Simulation summary

Compound, Symmetry, Theory, E_f [eV atom⁻¹]
MgBeZn2S4, R3m, PET-MAD-S 1.6 (machine-learned potential), -1.19